Computed values

Calculations on MgPb2ZnTe4 (P3m1) with PET-OMAD-S (machine-learned potential) (remark: without LO-TO splitting) yield a highest zone-center phonon frequency of 253 cm⁻¹.
With PET-MAD-S 1.6 (machine-learned potential), we obtain for trigonal CuZrN2 (P3m1, No. 156) (remark: without LO-TO splitting) a highest zone-center phonon frequency of 686 cm⁻¹.
With PET-OMAD-S (machine-learned potential), we obtain for Ag3PS4 (P-43m) (remark: without LO-TO splitting) a highest zone-center phonon frequency of 471 cm⁻¹.
With DFT (PBEsol), we obtain for tetragonal Ti2MoAl (P4/mmm, No. 123) (remark: without LO-TO splitting) a highest zone-center phonon frequency of 316 cm⁻¹.
With DFT (r2SCAN), we obtain for cubic V4N (Pm-3m, No. 221) (remark: without LO-TO splitting) a highest zone-center phonon frequency of 709 cm⁻¹.
With DFT (PBEsol), we obtain for tetragonal Cs2NaSbO4 (I-4, No. 82) (remark: without LO-TO splitting) a highest zone-center phonon frequency of 714 cm⁻¹.
With PET-MAD-S 1.6 (machine-learned potential), we obtain for orthorhombic TaW2Al6 (C222, No. 21) (remark: without LO-TO splitting) a highest zone-center phonon frequency of 392 cm⁻¹.
Calculations on HgZnSSe (R3m) (+3% biaxial strain in the (0001) plane) with PET-MAD-S 1.6+D3(BJ) (machine-learned potential) (remark: without LO-TO splitting) yield a highest zone-center phonon frequency of 266 cm⁻¹.
With MACE-MPA-0 (machine-learned potential), we obtain for tetragonal LuHfIn (P4/nmm, No. 129) (remark: without LO-TO splitting) a highest zone-center phonon frequency of 138 cm⁻¹.
With DFT (r2SCAN), we obtain for cubic Y3Tl (Pm-3m, No. 221) (remark: without LO-TO splitting) a highest zone-center phonon frequency of 170 cm⁻¹.
With DFT (r2SCAN), we obtain for rhombohedral Li6MoO6 (R-3, No. 148) (remark: without LO-TO splitting) a highest zone-center phonon frequency of 761 cm⁻¹.
With DFT (PBEsol), we obtain for orthorhombic Y2GaAl4Si (Amm2, No. 38) (remark: without LO-TO splitting) a highest zone-center phonon frequency of 326 cm⁻¹.
With SevenNet-l3i5 (machine-learned potential), we obtain for hexagonal VNiSi (P6_3/mmc, No. 194) (remark: without LO-TO splitting) a highest zone-center phonon frequency of 397 cm⁻¹.
With SevenNet-0 (machine-learned potential), we obtain for tetragonal Na2TcFCl5 (I4mm, No. 107) (remark: doubtful: it relaxed to a cell whose proportions differ from the given one's by over 8%; without LO-TO splitting) a highest zone-center phonon frequency of 489 cm⁻¹.
With DFT (PBEsol), we obtain for orthorhombic Zr2Ti2Hg (Cmmm, No. 65) (remark: without LO-TO splitting) a highest zone-center phonon frequency of 234 cm⁻¹.
Calculations on orthorhombic YbRuS3 (Pnma, No. 62) with SevenNet-0 (machine-learned potential) (remark: doubtful: it relaxed to a cell whose proportions differ from the given one's by over 8%; without LO-TO splitting) yield a highest zone-center phonon frequency of 375 cm⁻¹.
Calculations on rhombohedral La2GaTe (R-3m, No. 166) with hybrid DFT (HSE06) (remark: without LO-TO splitting) yield a highest zone-center phonon frequency of 163 cm⁻¹.
With PET-OMat-S (machine-learned potential), we obtain for tetragonal Cu2CdTiTe4 (I-42m, No. 121) (remark: without LO-TO splitting) a highest zone-center phonon frequency of 275 cm⁻¹.
Calculations on trigonal CsTlCd2Sb2 (P-3m1, No. 164) with DFT (r2SCAN) (remark: doubtful: it relaxed to a cell whose proportions differ from the given one's by over 8%; without LO-TO splitting) yield a highest zone-center phonon frequency of 158 cm⁻¹.
With PET-OMAD-S (machine-learned potential), we obtain for trigonal ZrGeSi2O8 (P3, No. 143) (remark: without LO-TO splitting) a highest zone-center phonon frequency of 1160 cm⁻¹.
With SevenNet-0 (machine-learned potential), we obtain for hexagonal K2NaP (P6_3/mmc, No. 194) (remark: without LO-TO splitting) a highest zone-center phonon frequency of 172 cm⁻¹.
With PET-OMat-S (machine-learned potential), we obtain for tetragonal MgCoFe2B (P4/mmm, No. 123) (remark: without LO-TO splitting) a highest zone-center phonon frequency of 688 cm⁻¹.
With rVV10, we obtain for triclinic C10H12N2O8S2 (P-1, No. 2) (P = 0.5 GPa) (remark: without LO-TO splitting) a highest zone-center phonon frequency of 3183 cm⁻¹.
With PET-OMat-S (machine-learned potential), we obtain for RhPt5 (Cmmm) (remark: without LO-TO splitting) a highest zone-center phonon frequency of 189 cm⁻¹.